Task: estimate the rev-vdW-DF2 result for Sn$_{2}$Ge$_{2}$AsS$_{2}$Cl (space group Pm).
Answer: heat of formation -0.39 eV per atom

Q: What does PBE+D3(BJ) give for Sb$_{4}$SeS$_{3}$I$_{4}$ (space group Pm)?
A: The direction-averaged hole mass m$_{h}$ (harmonic mean) is 1.048 m_e and the E$_{mix}$ (ref. SbSeI and SbSI, both Pnma) is 1.873 meV per atom.

Q: What does r2SCAN give for the (001) surface of trirutile CoTa$_{2}$O$_{6}$ (9.0 Å slab)?
A: The avg. NN distance r$_{NN}$ is 1.881 Å, the extent of the slab's atomic coordinates along the surface normal is 8.357 Å and the shortest interatomic distance is 1.869 Å.

Q: What does r2SCAN+D3(BJ)-ATM give for a sheet of Sn$_{4}$Se$_{5}$S$_{3}$ (space group Cm) (number of layers: 3) (remark: doubtful)?
A: The CBM effective mass is 0.35 m_e.

Task: estimate the PBE result for the (010) surface of monoclinic LiYO$_{2}$ (space group P2$_{1}$/c) (12.2 Å slab).
Answer: conduction band minimum below the vacuum level 1.51 eV

Q: What does PBE give for the (010) surface of Mg$_{3}$Zn$_{3}$SSe$_{5}$ (space group Cm) (6.2 Å slab)?
A: The surface energy is 0.39 J/m^2.

Q: What does RPBE give for Nb5CrGa2 (space group P-4m2)?
A: The electronic DOS in a window of about ±0.4 eV centered on the Fermi energy is 1.090 states/eV per atom, the spin polarisation of the electronic states near the Fermi level is -17.07 % and the largest local spin magnetic moment μ$_{spin}$ is 1.471 μB.

Task: estimate the PET-OMat-S (machine-learned potential) result for potassium palladium arsenide (K$_{2}$PdAs$_{2}$) (space group Cmcm).
Answer: heat of formation -0.49 eV per atom